First-principles data

formula	symmetry	system	method	remark	result
beta-Ga2O3	C2/m	Fe on Ga's site, on the Ga site with 6 O neighbours at a mean 2.00 Å, net spin 5 μB at charge 0 and 4 μB at charge -1	HISS	the host also self-traps holes; this level is far from its measurements; such barriers missed their lab check, and real ones can be far lower	classical hole capture barrier at charge -1 from the configuration coordinate diagram 2.14 eV; non-radiative hole-capture barrier by Marcus theory, starting from charge state -1 2.17 eV
NH₂* on Al/Ir-terminated IrAl(110)	-	1.02 nm² cell	rev-vdW-DF2	-	work function at a coverage of 7.8 per nm² 2.93 eV; Bader net charge per adsorbed species (mean) at 7.8/nm² -0.63 e; work function at a coverage of 8.8 per nm² 3.15 eV; Bader net charge per adsorbed species (mean) at 8.8/nm² -0.64 e
1T-ZrSe₂ (monolayer, free-standing), defect: Se adatom	-	-	dielectric-dependent range-separated hybrid r²SCAN	one charge is never the lowest in HSE06 (negative U); such values missed their lab check	trap level Et − Ev (2+/1+) 0.23 eV; trap depth Ec − Et (2+/1+) 1.59 eV; ε(+2/+1) − E_vac -6.26 eV; trap level Et − Ev (1+/0) 0.02 eV; trap depth Ec − Et (1+/0) 1.81 eV; ε(+1/0) − E_vac -6.48 eV
reaction SiN(C(CH3)(NCH(CH3)2))(CH(CH3)2)* → iPr-amd* + Si* on Co(0001)	-	iPr-amd: N,N'-diisopropylacetamidinate	rev-vdW-DF2	this method missed its lab check; the barrier may be far too high, as the path may not begin at the reactant's lowest pose	forward barrier Ea,fwd, referenced to the adsorbed reactant 0.54 eV
unsupported 8-cation-layer (100) slab cleaved from ferroelectric o-Hf₀.₅Zr₀.₅O₂ (Pca21)	-	polar axis c, Hf and Zr in alternate planes, with 2 × (O replaced by 2 F) on each face per 26 Å² cell	LDA on r²SCAN+rVV10 geometries	not checked against measurements	specific surface energy (mean of both faces, relative to the crystal and free HF and H2O at 0 K) -1.15 J/m^2; E_form referenced to monoclinic P21/c bulk and free molecular HF and H₂O at 0 K -185.9 meV per cation; total energy of the corresponding bulk phase relative to the bulk m-phase (P21/c) 43.3 meV per cation; formation energy of the F-substituted slab from the clean slab and HF with loss of H₂O, per O replaced by 2 F (negative if favourable) -2.372 eV; ΔE_vac (P+ surface minus P− surface) -0.18 eV
zinc-blende InAs	F-43m	interstitial C, with the pure elements as reservoirs	rev-vdW-DF2 with HSE06 band edges	a lower state may be missing; not checked against measurements	defect formation energy at mid-gap 4.54 eV; thermodynamically stable charge state at EF = E_VBM + Eg/2 1 e
2H-tungsten diselenide	-	Ta at an interstitial site	r²SCAN+rVV10 with HSE06 band edges	a lower state may be missing; such peaks were too low in GaN	emission peak energy for radiative hole capture in charge state +1 1.20 eV
surface reaction CH₃NC(CH₃)O_ads → CH₃C(O)NCH₂_ads + H_ads on single-crystal Ru(0001)	-	-	r²SCAN+rVV10//rev-vdW-DF2	the same calculation in rev-vdW-DF2 missed its lab check	forward barrier Ea,fwd, referenced to the adsorbed reactant 0.54 eV
O₂* on Ir(111) at an acac precoverage of 3.1 nm⁻²	-	1.61 nm² cell, acac: acetylacetonate	RPBE//rev-vdW-DF2	the same calculation in rev-vdW-DF2 missed its lab check on clean surfaces; the layer rearranges into a lower form than its reference; an adsorbed state may be short-lived; the layer has a lower arrangement that the search missed; the search may have missed a lower arrangement of the layer; the clean surface's cell may differ in width	change in adsorption energy relative to the clean surface (positive = weaker binding) 0.57 eV
bare Cu(111)	-	ordered monolayer of the alkyne C10H18 (R-C≡CH → RCC* + ½ H2, R = octyl)	optB88-vdW on rev-vdW-DF2 geometries	not checked against measurements; a small difference, which magnifies errors	energy change per molecule added on taking the packing density from 3.64 to 4.55 per nm² (negative if energy is released) -1.4 eV; energy change per molecule added on taking the packing density from 4.55 to 5.21 per nm² (negative if energy is released) -1.4 eV
the gas-phase reaction InF3(py) → InF3 + pyridine	-	py: pyridine	a collision-limit estimate on CCSD(T)//PBE0-D3(BJ)	not checked against measurements	log₁₀ of the upper-bound high-pressure-limit rate coefficient in s⁻¹ at 200 °C -0.2; log₁₀ of the upper-bound high-pressure-limit rate coefficient in s⁻¹ at 300 °C 2.8; log₁₀ of the upper-bound high-pressure-limit rate coefficient in s⁻¹ at 400 °C 4.9
substitutional Cl at the O site in a-InGaZnO with In:Ga:Zn = 2:1:2	-	Fermi level at the conduction band minimum, against ½Cl2 and ½O2	DFT-HSE06	a learned potential made the glass; not checked against measurements; some of its traps are shallow in r2SCAN, and may ionise in a larger cell	site-to-site variation (standard deviation) of ΔHf for the defect with charge -1 1.5 eV